Calculated properties

- BaMnGaF7 (C2/c, monoclinic): r²SCAN+U CBM effective mass 0.55 m_0
- Ra2NiPoO6 (R-3m, rhombohedral): r²SCAN+U CBM effective mass 0.49 m_0
- La6RhGe2S14 (P1, triclinic): r2SCAN meta-GGA CBM effective mass 2.60 m_0
- C26H24N6O4 (P-1, triclinic): r²SCAN+rVV10 CBM effective mass 13.00 m_0
- BiRhO3 (Cmcm): r2SCAN meta-GGA CBM effective mass 0.71 m_0
- (NH4)2InF5 (C2/c): r²SCAN+rVV10 CBM effective mass 0.60 m_0
- Ca2SBr2 (R-3m, rhombohedral): r²SCAN+rVV10 CBM effective mass 0.87 m_0
- LaCuSnS3 (P21/m): r2SCAN meta-GGA CBM effective mass 0.80 m_0
- BaBe2(AsO4)2 (P-3m1, trigonal): r2SCAN meta-GGA CBM effective mass 0.54 m_0
- AuS2Br2 (P-1, triclinic): r²SCAN+rVV10 CBM effective mass 1.00 m_0
- K2LiCrCl6 (P-3m1, trigonal): r²SCAN+U+rVV10 CBM effective mass 3.60 m_0
- Rb2PaBr4Cl2 (C2/m, monoclinic): r²SCAN+rVV10 CBM effective mass 8.60 m_0
- KZnCrTe3 (P2_1/m, monoclinic): r²SCAN+rVV10 CBM effective mass 0.56 m_0
- C10H8N2O4 (C2/c, monoclinic): r²SCAN+rVV10 CBM effective mass 15.00 m_0
- C8N4S3 (P21/c): r²SCAN+rVV10 CBM effective mass 5.50 m_0
- Rb3AcNp2O9 (P-3m1, trigonal): r2SCAN meta-GGA CBM effective mass 6.60 m_0
- CoSb2O3Cl2 (P-1, triclinic): r²SCAN+U+rVV10 CBM effective mass 0.83 m_0
- Na2ScNpTe4 (P2/m, monoclinic): r²SCAN+rVV10 CBM effective mass 0.68 m_0
- CsNiPdF5 (Imma, orthorhombic): r²SCAN+U CBM effective mass 3.00 m_0
- K6OTe2 (P-3m1, trigonal): r²SCAN+rVV10 CBM effective mass 0.35 m_0
- Ga3AsSe3 (Cm, monoclinic): r²SCAN+rVV10 CBM effective mass 0.14 m_0
- RaHCl (P4/nmm, tetragonal): r²SCAN+rVV10 CBM effective mass 0.52 m_0
- Cs4NaCuO2Se (P4/mmm, tetragonal): r²SCAN+rVV10 CBM effective mass 0.47 m_0
- Na3BiO4 (P2/c): r2SCAN meta-GGA CBM effective mass 0.44 m_0
- KAmO3 (Pm-3m, cubic): r2SCAN meta-GGA CBM effective mass 2.90 m_0
- Ba4CdRu3O12 (C2/m): r2SCAN meta-GGA CBM effective mass 16.00 m_0
- Ge(SO3)2 (P21/c): r2SCAN meta-GGA CBM effective mass 0.65 m_0
- BaGa2O4 (Cc): r2SCAN meta-GGA CBM effective mass 0.40 m_0
- LiVF6 (C2/m, monoclinic): r2SCAN meta-GGA CBM effective mass 12.00 m_0
- K4PaNb3O12 (Im-3m, cubic): r2SCAN meta-GGA CBM effective mass 0.71 m_0
- ScUCl6 (C2/m, monoclinic): r²SCAN+rVV10 CBM effective mass 2.70 m_0
- FrCeZnTe3 (Cmcm, orthorhombic): r²SCAN+rVV10 CBM effective mass 17.00 m_0